When Cs10Si4Te3 (R3m) is calculated with DFT (r2SCAN), the shear modulus is 4 GPa and the E-modulus is 11 GPa.